Calculated properties

In4P2AsSb (space group #111); PBE+D3(BJ); incompressibility: 54 GPa
Mg2Cd6S3Se5 (space group #8), under biaxial strain of -2% in the (001) plane; MACE-MPA-0 (machine-learned potential); ΔE vs. the undeformed cell: 4.243 meV/atom; avg. in-plane stress (+ = tension): -1.218 GPa
layered LiCoO2 (space group R-3m), +1.5% uniaxial strain along [0001], other dimensions held; vdW-DF-cx; lowest zone-center optical phonon frequency (negative if imaginary): 269.7 cm-1
Pb4C3Ge (space group #25); rev-vdW-DF2; E_f: 1.1 eV per atom
Hg6S3SeTe2 (space group #156); PW91 (remark: doubtful: it includes the strain energy of another functional's geometry); E_f: -0.2 eV per atom
ZnSe (space group #156); PBE0@PBE; calculated band-gap energy: 3.0 eV [experiment: ZnSe (F-43m): band gap = 2.67 eV (300 K, direct)]
GeSiO4 (space group #113), under biaxial strain of -1% in the (001) plane; PBEsol; harmonic average of the effective mass of holes over crystal directions: 1.234 m0; ΔE vs. the undeformed cell: 2.712 meV/atom; avg. in-plane stress (+ = tension): -4.657 GPa
ilmenite NaSbO3 (space group R-3), +1% biaxial strain in the (0001) plane; PBEsol; calculated band-gap energy: 2.6 eV [experiment: unstrained NaSbO3 (ilmenite, R-3): band gap = 3.6 eV]
fluorite-type SnO2 (space group #225); MACE-MPA-0 (machine-learned potential); energy per atom referenced to the P63/mmc structure: -251.1 meV/atom
TiO2-II; PBEsol; Debye characteristic temperature from elastic data: 693.8 K [experiment: TiO2 (rutile, P42/mnm): Debye temperature = 778 K (295 K, calorimetric, specific heat)]
In5AlAs4P2 (space group #25); r2SCAN; calculated band-gap energy: 0.7 eV
Hg2SeTe (space group #156); LDA (VWN); calculated band-gap energy: 0.0 eV
full-Heusler Co2MnGa; PW91; magnetic moment per atom: 1.0 Bohr magnetons per atom [experiment: saturation moment per atom = 1.02 μB]
HfTiTaN3 (space group #164), P-3m1 chemical order, 0% hetero-pairs; r2SCAN; E_f: -1.6 eV per atom
Ca2NI (space group #166), uniaxially strained by -2% along [11-20]; PBEsol+D3(BJ); ΔE vs. the undeformed cell: 3.288 meV/atom; applied uniaxial stress (σ > 0 for tension): -2.526 GPa
Zn2AsI (space group R-3m); PBEsol; E_f: -0.2 eV per atom
SiCO4 (space group P2), +1.5% biaxial strain in the (001) plane; PBEsol; lattice parameter along the a axis: 5.025 Å; b-axis lattice constant: 4.443 Å; c: 7.869 Å; ρ_calc: 2.952 g/cm³; average nearest-neighbour interatomic distance: 1.444 Å; shortest Si–neighbor distance in the first coordination shell: 1.609 Å
Li2PbSn (space group #123), uniaxially strained by -3% along [110]; rVV10 (remark: doubtful: the k-mesh, or the interpolation on it, may be too coarse); near-Fermi-level density of states (DOS, window half-width ≈ 0.2 eV): 0.395 states/eV per atom; ⟨vF⟩: 9.473 10⁵ m/s
MnFe2Ni3 (space group #12), under biaxial strain of -1.5% in the (100) plane; PBEsol; average volume per atom: 11 A^3/atom
Mn2FeCo (space group P4mm); PBEsol; calculated band-gap energy: 0.0 eV
AgInSn2 (space group #187); WC; average volume per atom: 25 A^3/atom
Pb3ZnSnS5 (space group I4mm); PBEsol; E_f: -0.5 eV per atom
CoNi2Ge6 (space group #164); PBE; E_f: -0.2 eV per atom
LiHgPO4 (space group Pnma), on the lattice of LiCdPO4; PBEsol; calculated band-gap energy: 1.7 eV